{"compound": "dissociative electron attachment to gas-phase B(SiH3)2 forming SiH3⁻ and B(SiH3)", "method": "ωB97M-V//ωB97X-D3(BJ)", "remark": "not checked against measurements; a structure keeps a stray imaginary mode", "thermochemical threshold energy at 0 K [eV]": 1.85}
{"compound": "gas-phase EI fragmentation pathway PHBr2 + e⁻ → PBr2 + H⁺ + 2e⁻", "method": "CCSD(T)//ωB97X-D3(BJ)", "remark": "not checked against measurements", "thermochemical threshold energy at 0 K [eV]": 16.66}
{"compound": "gas-phase dissociative electron attachment e⁻ + ZnEt2(NH3) → ZnEt(NH3) + C2H5⁻", "method": "r2SCAN-D4//ωB97X-D3(BJ)", "remark": "not checked against measurements", "thermochemical threshold energy at 0 K [eV]": 3.07}
{"compound": "gas-phase dissociative electron attachment e⁻ + WEtF5 → WF5 + C2H5⁻", "method": "PBE0-D3(BJ)//ωB97X-D3(BJ)", "remark": "not checked against measurements", "thermochemical threshold energy at 0 K [eV]": 2.29}
{"compound": "gas-phase dissociative ionization e⁻ + Ga(MeCp) → Ga⁺ + MeCp + 2 e⁻", "method": "ωB97M-V//ωB97X-D3(BJ)", "remark": "not checked against measurements", "thermochemical threshold energy at 0 K [eV]": 9.41}
{"compound": "dissociative electron ionisation of an isolated SnHCl2 molecule into SnCl2⁺, atomic hydrogen and 2 outgoing electrons", "method": "r2SCAN-D4//ωB97X-D3(BJ)", "remark": "not checked against measurements", "thermochemical threshold energy at 0 K [eV]": 10.95}
{"compound": "the gas-phase ion-pair formation e⁻ + PtS → Pt⁺ + S⁻ + e⁻", "method": "B2GP-PLYP-D3(BJ)//ωB97X-D3(BJ)", "remark": "not checked against measurements; includes a large, rough spin-orbit shift", "thermochemical threshold energy at 0 K [eV]": 11.04}
{"compound": "the gas-phase ion-pair formation e⁻ + RuMeCl → RuCl⁺ + CH3⁻ + e⁻", "method": "B2GP-PLYP-D3(BJ)//ωB97X-D3(BJ)", "remark": "not checked against measurements; a ground state's spin is unsure", "thermochemical threshold energy at 0 K [eV]": 10.39}
{"compound": "the gas-phase dissociative electron attachment e⁻ + CH2ClCH2Cl → CH2ClCHCl + H⁻", "system": "parent molecule: 1,2-dichloroethane", "method": "r2SCAN-D4//ωB97X-D3(BJ)", "remark": "not checked against measurements", "thermochemical threshold energy at 0 K [eV]": 3.18}
{"compound": "the gas-phase dissociative electron attachment e⁻ + BF2Cl → BF2 + Cl⁻", "method": "r2SCAN-D4//ωB97X-D3(BJ)", "remark": "not checked against measurements", "thermochemical threshold energy at 0 K [eV]": 1.55}
{"compound": "reaction MnCl(g) + e⁻ → Mn⁺(g) + Cl⁻(g) + e⁻", "method": "r2SCAN-D4//ωB97X-D3(BJ)", "remark": "not checked against measurements", "thermochemical threshold energy at 0 K [eV]": 7.48}
{"compound": "gas-phase EI fragmentation Ge(SH) + e⁻ → [SH]⁺ + Ge + 2e⁻", "method": "r2SCAN-D4//ωB97X-D3(BJ)", "remark": "not checked against measurements; an atom's spin-orbit lowering may be too small", "thermochemical threshold energy at 0 K [eV]": 13.81}
{"compound": "dissociative electron ionisation of an isolated MoHCl4 molecule into MoCl4⁺, atomic hydrogen and 2 outgoing electrons", "method": "CCSD(T)//ωB97X-D3(BJ)", "remark": "not checked against measurements", "thermochemical threshold energy at 0 K [eV]": 10.14}
{"compound": "gas-phase reaction e + RuO2H2 → RuO2H⁺ + H + 2e with rearrangement of the fragment ion", "method": "PBE0-D3(BJ)//ωB97X-D3(BJ)", "remark": "not checked against measurements", "thermochemical threshold energy at 0 K [eV]": 11.67}
{"compound": "gas-phase EI fragmentation pathway PF2Br + e⁻ → PFBr + F⁺ + 2e⁻", "method": "r2SCAN-D4//ωB97X-D3(BJ)", "remark": "not checked against measurements", "thermochemical threshold energy at 0 K [eV]": 22.68}
{"compound": "the gas-phase dissociative ionization e⁻ + SeHEt → SeEt + H⁺ + 2 e⁻", "method": "ωB97M-V//ωB97X-D3(BJ)", "remark": "not checked against measurements", "thermochemical threshold energy at 0 K [eV]": 16.61}
{"compound": "gas-phase dissociative ionization e⁻ + V(iPr)Cl3 → V(iPr)Cl2 + Cl⁺ + 2 e⁻", "method": "ωB97M-V//ωB97X-D3(BJ)", "remark": "not checked against measurements", "thermochemical threshold energy at 0 K [eV]": 16.23}
{"compound": "H⁻ + In(OH2)⁺ ion-pair channel of gas-phase InH(OH2) under electron impact", "method": "PBE0-D3(BJ)//ωB97X-D3(BJ)", "remark": "not checked against measurements", "thermochemical threshold energy at 0 K [eV]": 7.00}
{"compound": "the gas-phase dissociative ionization e⁻ + GaMeBr2 → GaBr2⁺ + CH3 + 2 e⁻", "method": "r2SCAN-D4//ωB97X-D3(BJ)", "remark": "not checked against measurements", "thermochemical threshold energy at 0 K [eV]": 10.80}
{"compound": "the gas-phase dissociative ionization e⁻ + InH(OH2) → InH⁺ + H2O + 2 e⁻", "method": "PBE0-D3(BJ)//ωB97X-D3(BJ)", "remark": "not checked against measurements", "thermochemical threshold energy at 0 K [eV]": 8.20}
{"compound": "the gas-phase dissociative electron attachment e⁻ + MoCl(CO)3 → MoCl(CO)2⁻ + CO", "method": "ωB97M-V//ωB97X-D3(BJ)", "remark": "not checked against measurements", "thermochemical threshold energy at 0 K [eV]": -0.60}
{"compound": "gas-phase dissociative ionization e⁻ + BMe(OH)2 → BMe(OH)⁺ + OH + 2 e⁻", "method": "B2GP-PLYP-D3(BJ)//ωB97X-D3(BJ)", "remark": "not checked against measurements", "thermochemical threshold energy at 0 K [eV]": 12.40}
{"compound": "electron ionization of gaseous MoCl(NH2) with neutral loss of MoCl to leave NH2⁺ and 2 free electrons", "method": "B2GP-PLYP-D3(BJ)//ωB97X-D3(BJ)", "remark": "not checked against measurements", "thermochemical threshold energy at 0 K [eV]": 14.51}
{"compound": "gas-phase dissociative electron attachment e⁻ + TiCp(NH2) → Ti(NH2) + Cp⁻", "method": "r2SCAN-D4//ωB97X-D3(BJ)", "remark": "not checked against measurements", "thermochemical threshold energy at 0 K [eV]": 2.55}